DFT results

r²SCAN gives the (0001) surface of Pd3Ni in P63/mmc (4.4 Å film) a surface formation energy of 1.4 J/m^2.

HSE06 predicts that As at the Ge position in orthorhombic Sc5Ge2Te2 in Cmce (sublattice concentration 1/8) has a substitution energy E_sub of -0.7 eV.

CAM-B3LYP gives trigonal InSiTe3 in P-31m a theoretical largest spacing between adjacent energy levels near the Fermi level of 3.558 eV and a theoretical E_gap (HOMO-LUMO) of 3.558 eV.

BEEF-vdW predicts that Se at the In position in Bi2Te3-type In2Te3 in R-3m (sublattice concentration 1/14) has a N(E) within ~0.4 eV of E_F of 0.314 states/eV per atom.